DFT results

When CaTeO3 in P21 is calculated with DFT (r2SCAN), the elastic tensor component C44 is 22.7 GPa, the elastic tensor component C55 is 18.6 GPa, the elastic tensor component C66 is 16.2 GPa, the elastic tensor component C15 is -4.0 GPa, the elastic tensor component C25 is 5.4 GPa and the elastic tensor component C35 is -9.9 GPa.
We ran DFT (r2SCAN) on orthorhombic GaZn₂AuCa in Imm2, no. 44 and found that its elastic tensor component C44 is 27.8 GPa, its elastic tensor component C55 is 25.5 GPa and its elastic tensor component C66 is 24.3 GPa.
We ran DFT (r2SCAN) on tetragonal FeMnTi₄ in P4/mmm, no. 123 and found that its elastic tensor component C11 is 270 GPa, its elastic tensor component C12 is 56.1 GPa, its elastic tensor component C13 is 76.2 GPa, its elastic tensor component C33 is 207 GPa, its elastic tensor component C44 is 58.4 GPa and its elastic tensor component C66 is 50.8 GPa.
We ran r2SCAN+rVV10 on hexagonal Bi₂In₂Ca in P6₃/mmc, no. 194 and found that its elastic tensor component C11 is 68.2 GPa, its elastic tensor component C12 is 24.8 GPa, its elastic tensor component C13 is 24.5 GPa, its elastic tensor component C33 is 62.2 GPa and its elastic tensor component C44 is 19.2 GPa.
We ran DFT (r2SCAN) on SrWNiP2 in I-4m2 and found that its elastic tensor component C11 is 184 GPa, its elastic tensor component C12 is 71.0 GPa, its elastic tensor component C13 is 54.6 GPa, its elastic tensor component C33 is 108 GPa, its elastic tensor component C44 is 24.6 GPa and its elastic tensor component C66 is 75.6 GPa.
We ran r2SCAN+rVV10 on tetragonal Bi₅Sr₈Se in I-4, no. 82 and found that its elastic tensor component C11 is 70.8 GPa, its elastic tensor component C12 is 16.3 GPa, its elastic tensor component C13 is 15.4 GPa, its elastic tensor component C33 is 62.5 GPa, its elastic tensor component C44 is 11.2 GPa and its elastic tensor component C66 is 16.8 GPa.
When orthorhombic Rh₃Ni₃Fe₂ in Pmmm, no. 47 is calculated with DFT (r2SCAN), the elastic tensor component C11 is 305 GPa, the elastic tensor component C12 is 157 GPa, the elastic tensor component C13 is 197 GPa, the elastic tensor component C22 is 311 GPa, the elastic tensor component C23 is 183 GPa and the elastic tensor component C33 is 287 GPa.
We ran DFT (r2SCAN) on tetragonal Al₈Ga in I4/mmm, no. 139 and found that its elastic tensor component C11 is 137 GPa, its elastic tensor component C12 is 66.9 GPa, its elastic tensor component C13 is 62.8 GPa, its elastic tensor component C33 is 145 GPa, its elastic tensor component C44 is 38.8 GPa and its elastic tensor component C66 is 31.2 GPa.
When triclinic Hf₂ON₂ in P1, no. 1 is calculated with DFT (r2SCAN), the elastic tensor component C11 is 381 GPa, the elastic tensor component C12 is 148 GPa, the elastic tensor component C13 is 148 GPa, the elastic tensor component C22 is 370 GPa, the elastic tensor component C23 is 152 GPa and the elastic tensor component C33 is 373 GPa.
We ran DFT (r2SCAN) on orthorhombic Al₂Ti₃Hf₃ in Pmmm, no. 47 and found that its elastic tensor component C44 is 88.5 GPa, its elastic tensor component C55 is 99.9 GPa and its elastic tensor component C66 is 77.8 GPa.
We ran DFT (r2SCAN) on orthorhombic PdZnSr₂O₅ in Cmc2₁, no. 36 and found that its elastic tensor component C44 is 52.9 GPa, its elastic tensor component C55 is 43.0 GPa and its elastic tensor component C66 is 48.0 GPa.
When CaMgGa2Al in I-4m2 is calculated with DFT (r2SCAN), the elastic tensor component C11 is 112 GPa, the elastic tensor component C12 is 31.9 GPa, the elastic tensor component C13 is 24.8 GPa, the elastic tensor component C33 is 138 GPa, the elastic tensor component C44 is 49.6 GPa and the elastic tensor component C66 is 39.6 GPa.
We ran DFT (r2SCAN) on cubic Ru₃ThC in Pm-3m, no. 221 and found that its elastic tensor component C11 is 408 GPa, its elastic tensor component C12 is 149 GPa and its elastic tensor component C44 is 100 GPa.
We ran r2SCAN+U on triclinic Ce₂Ge₃O₉ in P-1, no. 2 and found that its elastic tensor component C44 is 72.3 GPa, its elastic tensor component C55 is 63.6 GPa, its elastic tensor component C66 is 65.8 GPa, its elastic tensor component C14 is -6.7 GPa, its elastic tensor component C15 is 0.2 GPa and its elastic tensor component C16 is 7.9 GPa.
We ran DFT (r2SCAN) on BaRh4Sb2O12 in I4/m (remark: elastically unstable) and found that its elastic tensor component C16 is -44.0 GPa.
When Zr2Rh5Ir in Pbam is calculated with DFT (r2SCAN), the elastic tensor component C11 is 430 GPa, the elastic tensor component C12 is 108 GPa, the elastic tensor component C13 is 181 GPa, the elastic tensor component C22 is 428 GPa, the elastic tensor component C23 is 181 GPa and the elastic tensor component C33 is 358 GPa.
We ran DFT (r2SCAN) on monoclinic Cs₂Mg(SeO₄)₂·6H₂O in P2₁/c, no. 14 and found that its elastic tensor component C44 is 8.0 GPa, its elastic tensor component C55 is 12.3 GPa, its elastic tensor component C66 is 4.4 GPa, its elastic tensor component C15 is -4.8 GPa, its elastic tensor component C25 is 1.2 GPa and its elastic tensor component C35 is -3.3 GPa.
When triclinic Fe₂₂Ca₂O₃₃ in P1, no. 1 is calculated with r2SCAN+U, the elastic tensor component C24 is 10.7 GPa, the elastic tensor component C25 is -1.3 GPa, the elastic tensor component C26 is 2.5 GPa, the elastic tensor component C34 is 3.0 GPa, the elastic tensor component C35 is 3.2 GPa and the elastic tensor component C36 is -1.4 GPa.
When KNb2Cl11 in P-1 is calculated with r2SCAN+rVV10, the elastic tensor component C45 is 1.9 GPa, the elastic tensor component C46 is -0.1 GPa and the elastic tensor component C56 is -0.9 GPa.
We ran r2SCAN+rVV10 on monoclinic ZnBa₂PN in P2₁/m, no. 11 and found that its elastic tensor component C11 is 76.8 GPa, its elastic tensor component C12 is 28.8 GPa, its elastic tensor component C13 is 36.7 GPa, its elastic tensor component C22 is 113 GPa, its elastic tensor component C23 is 27.5 GPa and its elastic tensor component C33 is 81.9 GPa.
We ran DFT (r2SCAN) on monoclinic Y₈C₅ in C2/m, no. 12 and found that its elastic tensor component C44 is 44.9 GPa, its elastic tensor component C55 is 20.7 GPa, its elastic tensor component C66 is 18.7 GPa, its elastic tensor component C15 is 0.1 GPa, its elastic tensor component C25 is -1.7 GPa and its elastic tensor component C35 is 5.7 GPa.
When monoclinic IrRh₄Ni₃ in C2/m, no. 12 is calculated with DFT (r2SCAN), the elastic tensor component C44 is 156 GPa, the elastic tensor component C55 is 105 GPa, the elastic tensor component C66 is 166 GPa, the elastic tensor component C15 is -40.2 GPa, the elastic tensor component C25 is -4.2 GPa and the elastic tensor component C35 is 33.7 GPa.
We ran DFT (r2SCAN) on monoclinic Ru₅Mn₂Cr in Cm, no. 8 and found that its elastic tensor component C46 is -0.5 GPa.
We ran DFT (r2SCAN) on rhombohedral AgPd₂B in R-3m, no. 166 and found that its elastic tensor component C11 is 177 GPa, its elastic tensor component C12 is 80.8 GPa, its elastic tensor component C13 is 127 GPa, its elastic tensor component C33 is 190 GPa, its elastic tensor component C44 is 50.1 GPa and its elastic tensor component C14 is 24.3 GPa.